DFT results

Crystal  System  Method  Remark  Result
the reaction AlCl2F* → AlClF* + Cl* on Al-terminated Ni2Al3(10-11)  -  harmonic transition-state theory on RPBE//rev-vdW-DF2  -  base-10 logarithm of the forward reaction rate constant in s⁻¹ at 200 °C 8.3; base-10 logarithm of the forward reaction rate constant in s⁻¹ at 300 °C 9.1; base-10 logarithm of the forward reaction rate constant in s⁻¹ at 400 °C 9.7; log10 of the reverse reaction rate per site in s⁻¹ at unit coverages and 300 °C 9.0; log10 of the reaction probability per gas-surface collision at 300 °C 0.0
reaction HfHCpCl* → HfCpCl* + H* on Hf/N-terminated HfN(100)  -  harmonic transition-state theory on rev-vdW-DF2  this method missed its lab check on barriers  base-10 logarithm of the forward reaction rate constant in s⁻¹ at 200 °C 2.9; base-10 logarithm of the forward reaction rate constant in s⁻¹ at 300 °C 4.7; base-10 logarithm of the forward reaction rate constant in s⁻¹ at 400 °C 6.0; log10 of the reverse reaction rate per site in s⁻¹ at unit coverages and 300 °C 9.7
CH2CHCH(CH2)O* dissociation to CH2CCH(CH2)O* + H* at the (100) surface of rhodium  -  harmonic transition-state theory on RPBE//rev-vdW-DF2  -  base-10 logarithm of the forward reaction rate constant in s⁻¹ at 200 °C 5.0; base-10 logarithm of the forward reaction rate constant in s⁻¹ at 300 °C 6.5; base-10 logarithm of the forward reaction rate constant in s⁻¹ at 400 °C 7.5; log10 of the reverse reaction rate per site in s⁻¹ at unit coverages and 300 °C 7.6
reaction Ru(dmpd)2* → Ru(CH3C(CH)CHC(CH2)CH3)(dmpd)* + H* on Ru(10-15) precovered with 5.9 CO per nm²  1.69 nm² cell, dmpd: 2,4-dimethylpentadienyl  harmonic transition-state theory on rev-vdW-DF2  this method missed its lab check on clean surfaces' barriers; may be too fast, as any rise to the separated fragments isn't counted  base-10 logarithm of the forward reaction rate constant in s⁻¹ at 200 °C 12.9; base-10 logarithm of the forward reaction rate constant in s⁻¹ at 300 °C 12.9; base-10 logarithm of the forward reaction rate constant in s⁻¹ at 400 °C 12.9
reaction Ti(N(CH3)2)3(Cp)* → Ti(N(CH3)2)2(Cp)* + N(CH3)2* on Si-terminated C54-TiSi2(111) precovered with 8.8 Si per nm²  lateral cell area: 1.82 nm²  harmonic transition-state theory on optB88-vdW//rev-vdW-DF2  the same calculation in rev-vdW-DF2 missed its lab check on clean surfaces' barriers; the surface itself rearranges; the search may have missed a lower arrangement of the layer; may be too fast, as any rise to the separated fragments isn't counted  base-10 logarithm of the forward reaction rate constant in s⁻¹ at 200 °C 7.6; base-10 logarithm of the forward reaction rate constant in s⁻¹ at 300 °C 8.5; base-10 logarithm of the forward reaction rate constant in s⁻¹ at 400 °C 9.1; log10 of the reaction probability per gas-surface collision at 300 °C 0.0
cleavage of hydrogen from surface-bound CH3C(CH3)N, with CH3C(CH2)N and H both staying adsorbed, on NiAl(100) terminated by aluminum  -  harmonic transition-state theory on r2SCAN+rVV10//rev-vdW-DF2  the same calculation in rev-vdW-DF2 missed its lab check on barriers  base-10 logarithm of the forward reaction rate constant in s⁻¹ at 200 °C 2.8; base-10 logarithm of the forward reaction rate constant in s⁻¹ at 300 °C 4.3; base-10 logarithm of the forward reaction rate constant in s⁻¹ at 400 °C 5.4; log10 of the reverse reaction rate per site in s⁻¹ at unit coverages and 300 °C 0.2
CHCHNH* → CHCHN* + H* on the Ni/Si-terminated NiSi(010) surface (lattice parameters b < a < c)  -  harmonic transition-state theory on optB88-vdW//rev-vdW-DF2  the same calculation in rev-vdW-DF2 missed its lab check on barriers  base-10 logarithm of the forward reaction rate constant in s⁻¹ at 200 °C 2.2; base-10 logarithm of the forward reaction rate constant in s⁻¹ at 300 °C 4.1; base-10 logarithm of the forward reaction rate constant in s⁻¹ at 400 °C 5.4; log10 of the reverse reaction rate per site in s⁻¹ at unit coverages and 300 °C 5.1
RuAl(110), Al/Ru-terminated: cyclo[CH(CH2CH3)CH2CH2CH2CH2]* → cyclo[C(CH2CH3)CH2CH2CH2CH2]* + H*  -  harmonic transition-state theory on optB88-vdW//rev-vdW-DF2  the same calculation in rev-vdW-DF2 missed its lab check on barriers  base-10 logarithm of the forward reaction rate constant in s⁻¹ at 200 °C 2.5; base-10 logarithm of the forward reaction rate constant in s⁻¹ at 300 °C 4.3; base-10 logarithm of the forward reaction rate constant in s⁻¹ at 400 °C 5.6; log10 of the reverse reaction rate per site in s⁻¹ at unit coverages and 300 °C 7.2; log10 of the reaction probability per gas-surface collision at 300 °C -3.5
reaction Mo(PhEt)2* → Mo(cyclo[C(CHCH3)CHCHCHCHCH])(PhEt)* + H* on Mo(110) precovered with 4.6 H per nm²  1.75 nm² cell, PhEt: ethylbenzene  harmonic transition-state theory on r2SCAN+rVV10//rev-vdW-DF2  the same calculation in rev-vdW-DF2 missed its lab check on clean surfaces' barriers; may be too fast, as any rise to the separated fragments isn't counted  base-10 logarithm of the forward reaction rate constant in s⁻¹ at 200 °C 10.2; base-10 logarithm of the forward reaction rate constant in s⁻¹ at 300 °C 10.8; base-10 logarithm of the forward reaction rate constant in s⁻¹ at 400 °C 11.2
step with initial state cyclo[CCCH2CH2CH(O)CCHCH]* and final state CHCHCCH(O)CH2CH2CC* on Ir (100)  -  harmonic transition-state theory on optB88-vdW//rev-vdW-DF2  the same calculation in rev-vdW-DF2 missed its lab check on barriers  base-10 logarithm of the forward reaction rate constant in s⁻¹ at 200 °C 5.7; base-10 logarithm of the forward reaction rate constant in s⁻¹ at 300 °C 7.0; base-10 logarithm of the forward reaction rate constant in s⁻¹ at 400 °C 7.9; 300 °C reverse rate constant, log10(k/s⁻¹) -1.3
reaction Si3H8* → SiH3SiHSiH3* + H* on Si-terminated MnP-type RhSi(011) (axes b < a < c) precovered with 4.4 PF3 per nm²  lateral cell area: 1.58 nm²  harmonic transition-state theory on optB88-vdW//rev-vdW-DF2  the same calculation in rev-vdW-DF2 missed its lab check on clean surfaces' barriers; it may split as it lands  base-10 logarithm of the forward reaction rate constant in s⁻¹ at 200 °C 4.1; base-10 logarithm of the forward reaction rate constant in s⁻¹ at 300 °C 5.2; base-10 logarithm of the forward reaction rate constant in s⁻¹ at 400 °C 6.0
SiH2Cl2* → SiHCl2* + H* on I-precovered, Si-terminated NbSi2(10-12) (5.2 I/nm²)  lateral cell area: 1.53 nm²  harmonic transition-state theory on r2SCAN+rVV10//rev-vdW-DF2  the same calculation in rev-vdW-DF2 missed its lab check on clean surfaces' barriers; the surface itself rearranges; the layer rearranges into a higher form than its reference, and a lower one may exist; the barrier may be far too high, as the top wasn't joined to the reactant; no saddle, as the path falls straight to the products  base-10 logarithm of the forward reaction rate constant in s⁻¹ at 200 °C 7.3; base-10 logarithm of the forward reaction rate constant in s⁻¹ at 300 °C 8.0; base-10 logarithm of the forward reaction rate constant in s⁻¹ at 400 °C 8.5
CH3NC(CH3)NCH2 loss from surface-bound Co(CH3NC(CH3)NCH2), with both fragments remaining adsorbed, on Co/Si-terminated CoSi2(110)  -  harmonic transition-state theory on r2SCAN+rVV10//rev-vdW-DF2  the same calculation in rev-vdW-DF2 missed its lab check on barriers; an earlier saddle may be higher  base-10 logarithm of the forward reaction rate constant in s⁻¹ at 200 °C 10.6; base-10 logarithm of the forward reaction rate constant in s⁻¹ at 300 °C 11.0; base-10 logarithm of the forward reaction rate constant in s⁻¹ at 400 °C 11.4; log10 of the reverse reaction rate per site in s⁻¹ at unit coverages and 300 °C 4.5
reaction Me-amd* → CH3CNCH3* + CH3N* on Sc/Si-terminated ScSi(010) (axes c < a < b)  Me-amd: N,N'-dimethylacetamidinate  harmonic transition-state theory on RPBE//rev-vdW-DF2  the surface itself rearranges; the barrier may be too low, as DFT didn't follow the whole path  base-10 logarithm of the forward reaction rate constant in s⁻¹ at 200 °C -8.0; base-10 logarithm of the forward reaction rate constant in s⁻¹ at 300 °C -4.5; base-10 logarithm of the forward reaction rate constant in s⁻¹ at 400 °C -2.0; log10 of the reverse reaction rate per site in s⁻¹ at unit coverages and 300 °C 2.7
reaction Zr(CH3O)(MeCp)* → Zr(CH3O)* + (MeCp)* on Al-terminated D023-ZrAl3(110)  -  harmonic transition-state theory on rev-vdW-DF2  this method missed its lab check on barriers; DFT didn't follow the whole path; the saddle is mainly another motion than the bond's breaking  base-10 logarithm of the forward reaction rate constant in s⁻¹ at 200 °C -5.5; base-10 logarithm of the forward reaction rate constant in s⁻¹ at 300 °C -2.0; base-10 logarithm of the forward reaction rate constant in s⁻¹ at 400 °C 0.5; log10 of the reverse reaction rate per site in s⁻¹ at unit coverages and 300 °C 7.9
SiH2Cl2* → SiHCl2* + H* on the Ni-terminated (100) surface of δ-Ni2Si (b < a < c setting) with 2.9 CH2CHCH2/nm² preadsorbed  lateral cell area: 1.05 nm²  harmonic transition-state theory on RPBE//rev-vdW-DF2  the layer rearranges into a higher form than its reference, and a lower one may exist  base-10 logarithm of the forward reaction rate constant in s⁻¹ at 200 °C 11.8; base-10 logarithm of the forward reaction rate constant in s⁻¹ at 300 °C 12.2; base-10 logarithm of the forward reaction rate constant in s⁻¹ at 400 °C 12.4; log10 of the reverse reaction rate per site in s⁻¹ at unit coverages and 300 °C 13.1; log10 of the reactive sticking probability at 300 °C, assuming no blocking by the layer -4.7
cleavage of SiH2Cl2* into SiH2Cl* and Cl* on the (100) face of Co/Si-terminated CoSi predosed with 0.6 iPr-dad per square nanometre  1.56 nm² cell, iPr-dad: 1,4-diisopropyl-1,4-diazabutadiene  harmonic transition-state theory on RPBE//rev-vdW-DF2  an adsorbed state may be short-lived; the barrier may be far too high, as the path may not begin at the reactant's lowest pose  base-10 logarithm of the forward reaction rate constant in s⁻¹ at 200 °C 5.5; base-10 logarithm of the forward reaction rate constant in s⁻¹ at 300 °C 6.7; base-10 logarithm of the forward reaction rate constant in s⁻¹ at 400 °C 7.6
reaction C6H6* → cyclo[CCHCHCHCHCH]* + H* on Si-terminated Mo5Si3(110)  -  harmonic transition-state theory on optB88-vdW//rev-vdW-DF2  the same calculation in rev-vdW-DF2 missed its lab check on barriers  base-10 logarithm of the forward reaction rate constant in s⁻¹ at 200 °C 8.6; base-10 logarithm of the forward reaction rate constant in s⁻¹ at 300 °C 9.6; base-10 logarithm of the forward reaction rate constant in s⁻¹ at 400 °C 10.4; log10 of the reverse reaction rate per site in s⁻¹ at unit coverages and 300 °C 3.8; log10 of the reaction probability per gas-surface collision at 300 °C -4.2
cyclo[CH(O)CHCHCHCHCH]_ads → cyclo[CCHCH(O)CHCHCH]_ads + H_ads at the tungsten (110) surface  -  harmonic transition-state theory on RPBE//rev-vdW-DF2  -  base-10 logarithm of the forward reaction rate constant in s⁻¹ at 200 °C 7.2; base-10 logarithm of the forward reaction rate constant in s⁻¹ at 300 °C 8.3; base-10 logarithm of the forward reaction rate constant in s⁻¹ at 400 °C 9.0; log10 of the reverse reaction rate per site in s⁻¹ at unit coverages and 300 °C 3.1